Calculated properties

## N vacancy near the interface of SiO2 on Si3N4 (model 2), interface 2, depth 1.2 Å into a-Si$_3$N$_4$, 3 silicon neighbors
DFT-HSE06 results
remark: one site in one model; the defect moves or rebonds away from this site
total spin magnetic moment (q = +1): 0.00 Bohr magnetons
shortest Si-Si distance across the vacancy in charge state +1: 2.80 Å

## an O vacancy with 2 N in place of 2 O beside it near the interface of amorphous SiO2 on amorphous InGaZnO4, 0.7 Å into the amorphous InGaZnO4 from interface 2
DFT-HSE06 results
remark: one site in one model; its depth differs with its charge
total spin magnetic moment (q = -1): 1 Bohr magnetons
maximum Hirshfeld spin moment on a single atom (In), charge state -1: 0.44 Bohr magnetons

## N on C's site with added H near the interface of nitrided SiO2 on the polar faces of 4H-SiC, 1.4 Å into the 4H-SiC from interface 1, the Si face, (0001), of 4H-SiC against nitrided SiO2
DFT-HSE06 results
remark: one site in one model
total spin magnetic moment (q = 0): 0.00 Bohr magnetons

## B at an interstitial site near the interface between (001)-oriented silicon and its SiO$_2$ overlayer in model 2, 0.6 Å into the Si from interface 1, bonded to 2 O + 1 Si at charge +1, bonded to 2 O + 1 Si at charge -1
DFT-HSE06 results
remark: one site in one model
total spin magnetic moment (q = +1): 0.00 Bohr magnetons
shortest bond distance from the B atom, to a neighbouring O, charge state +1: 1.357 Å
intrinsic atomic orbital (IAO) partial charge of B in charge state +1: 0.36 e

## Si vacancy holding 2 added H near the interface of SiO$_2$ on Si$_{0.75}$Ge$_{0.25}$(001) with the in-plane lattice of Si, distance from interface 1 into the Si$_{0.75}$Ge$_{0.25}$: 0.9 Å
DFT-HSE06 results
remark: one site in one model
total spin magnetic moment (q = 0): 0.00 Bohr magnetons